OH-terminated amorphous Al₂O₃ (7.2 OH nm⁻²), MoCl5 adsorbed on a full inhibitor layer of methanethiol (bound by MeSH + OH* → CH3S* + H2O; 4.5 per nm²), supercell area of 1.11 nm² by rev-vdW-DF2//r2SCAN+rVV10 (remark: not checked against measurements; one patch of a glass that a learned potential made; the slab has a lower form) -> molecular adsorption energy (negative if bound) -1.42 eV
OH-terminated amorphous SiO₂ (4.1 OH nm⁻²), bis(ethylcyclopentadienyl)ruthenium adsorbed on a full inhibitor layer of benzotriazole (bound by benzotriazole + OH* → C6H4N3* + H2O; 2.1 per nm²), supercell area of 1.45 nm² by HSE06-D3(BJ)//r2SCAN+rVV10 (remark: not checked against measurements; one patch of a glass that a learned potential made; the slab has a lower form) -> molecular adsorption energy (negative if bound) -1.11 eV
bare Ru(0001) slab, Hf(NO3)4 adsorbed on a full inhibitor layer of butanethiol (bound by BuSH → C4H9S* + ½ H2; 5.7 per nm²), supercell area of 1.57 nm² by r2SCAN+rVV10 (remark: not checked against measurements; the adsorbed precursor is ionized, so this holds only at about one per cell) -> molecular adsorption energy (negative if bound) -0.78 eV
bare Mo(110) slab, tricarbonyl(trimethylenemethane)ruthenium adsorbed on a full inhibitor layer of ethanol (bound by EtOH → C2H5O* + ½ H2; 5.9 per nm²), supercell area of 1.54 nm² by optB88-vdW//r2SCAN+rVV10 (remark: not checked against measurements; it binds more strongly between the inhibitors) -> molecular adsorption energy (negative if bound) -0.54 eV
a-Si₃N₄ slab terminated by NH₂ (4.3 nm⁻²) and NH (4.3 nm⁻²), tricarbonyl(2,3-dimethylbutadiene)ruthenium adsorbed, supercell area of 1.16 nm² by HSE06-D3(BJ)//r2SCAN+rVV10 (remark: not checked against measurements; one patch of a glass that a learned potential made; the slab has a lower form) -> molecular adsorption energy (negative if bound) -0.88 eV
NH-functionalized TiN(111) with all sites of the next N plane taken by NH, Mo(CO)6 adsorbed, supercell area of 0.93 nm² by optB88-vdW//r2SCAN+rVV10 (remark: not checked against measurements) -> molecular adsorption energy (negative if bound) -0.54 eV
hydroxylated monoclinic ZrO2(-111), with 4.5 bridging OH per nm², MoCl5 adsorbed on a full inhibitor layer of butanethiol (bound by BuSH + OH* → C4H9S* + H2O; 3.0 per nm²), less one molecule per cell,, 1.33 nm² cell by rev-vdW-DF2//r2SCAN+rVV10 (remark: not checked against measurements) -> molecular adsorption energy (negative if bound) -2.05 eV
Cu native-oxide surrogate, Cu₂O(100) with 5.6 bridging OH per square nanometer, tricarbonyl(trimethylenemethane)ruthenium adsorbed on a full inhibitor layer of (dimethylamino)trimethylsilane (bound by SiMe3(NMe2) + H* → SiC3H9* + C2H7N; 2.8 per nm²), supercell area of 1.43 nm² by HSE06-D3(BJ)//r2SCAN+rVV10 (remark: not checked against measurements) -> molecular adsorption energy (negative if bound) -0.38 eV
amorphous HfO2 with 6.7 OH per nm², tetrakis(tert-butoxo)hafnium adsorbed, 2.39 nm² cell by optB88-vdW//r2SCAN+rVV10 (remark: not checked against measurements; one patch of a glass that a learned potential made) -> molecular adsorption energy (negative if bound) -2.44 eV
bare W(110) slab, bis(ethylbenzene)molybdenum adsorbed on a full inhibitor layer of butylphosphonic acid (bound by BuPO3H2 → PC4H10O3* + ½ H2; 5.4 per nm²), less one molecule per cell,, supercell area of 1.48 nm² by r2SCAN+rVV10 (remark: not checked against measurements; the reference layer relaxed to a lower form) -> molecular adsorption energy (negative if bound) -0.62 eV
bare Cu(111), (cyclopentadienyl)tris(dimethylamido)hafnium adsorbed on a full inhibitor layer of butylamine (bound by BuNH2 → C4H10N* + ½ H2; 6.1 per nm²), 1.48 nm² cell by rev-vdW-DF2//r2SCAN+rVV10 (remark: not checked against measurements) -> molecular adsorption energy (negative if bound) -0.42 eV
amorphous TiO2 with 4.1 OH per nm², tricarbonyl(2,3-dimethylbutadiene)ruthenium adsorbed, 1.46 nm² cell by HSE06-D3(BJ)//r2SCAN+rVV10 (remark: not checked against measurements; one patch of a glass that a learned potential made) -> molecular adsorption energy (negative if bound) -1.20 eV
amorphous Ta2O5 with 4.7 OH per nm², MoO2Cl2 adsorbed on a full inhibitor layer of (dimethylamino)trimethylsilane (bound by SiMe3(NMe2) + H* → SiC3H9* + C2H7N; 3.9 per nm²), 1.27 nm² cell by ωB97M-V//r2SCAN+rVV10 (remark: not checked against measurements; one patch of a glass that a learned potential made; the slab has a lower form) -> molecular adsorption energy (negative if bound) -0.44 eV